DFT results

With DFT (PBEsol), we obtain for the band of the bend of OH bonded to Si (the lower in wavenumber of 2 such; 2 modes per cell) at the reacting site before the step Al-O-H* + HfCl4 → Al-O-HfCl3* + HCl (earlier: AlMe3 monomer binds at O-H and loses Me as CH4, then H2O replaces the grafted group's Me with OH, releasing CH4 (twice)) on OH-terminated α-cristobalite SiO2(101) with 4.9 single Si-OH groups per nm² (1.6 nm² surface cell) (remark: not checked against measurements; less sure, as it couples to atoms that were held) an infrared intensity per cell for polarization perpendicular to the surface of 27 km/mol. With DFT (PBEsol), we obtain for the band of the Si-H stretch of SiH bonded to Ge and two Si (one mode per cell) at the reacting site after the step GeH4(g) → GeH3* + H* (at two bonded surface atoms (bare Ge and bare Ge)) on H-terminated Si(110) (apart from the reaction site) (1.3 nm² surface cell) (remark: not checked against measurements; the product may have lower forms) an infrared intensity per cell for polarization perpendicular to the surface of 7.3 km/mol.